formula	space group	functional	spectral width of the indefinite-permittivity range [eV]	avg. Im ε_inter for λ from 800 to 2500 nm
Pd5Bi2Sb2	C2/m, #12	r²SCAN	0.00	47
Ca2Au3Al4Ge	P-4m2, #115	r²SCAN	0.00	40
Hf2Pd4ZnAl	P-3m1, #164	r²SCAN	0.00	28
CaNiAl4	Cmcm, #63	r²SCAN	0.00	39
Mg8Ni2Ir	C2/m, #12	r²SCAN	0.00	41
Ni5GaTe2	I4/mmm, #139	r2SCAN+rVV10	0.00	34
Pd3In2Ga2	Immm	r²SCAN	0.00	23
Mg4Au2Ga5	P2/m, #10	r²SCAN	0.00	71
La5Sb4S	Immm, #71	r2SCAN+rVV10	0.00	3.1
Sc3RhIr2Sn3	P-62m, #189	r²SCAN	0.28	12
Sc4Ir3In	P4/mmm, #123	r²SCAN	0.00	39
AuGeBi	C2, #5	r2SCAN+rVV10	0.00	33
Mg2Zn3Ge	R-3m, #166	r²SCAN	0.00	58
Sc2CoPtC	P4/mmm, #123	r²SCAN	0.00	22
Sr2Au3Zn5	Ibam	r²SCAN	0.00	41
Ca4La2Sb3O2	I4/mmm, #139	r2SCAN+rVV10	0.50	1.0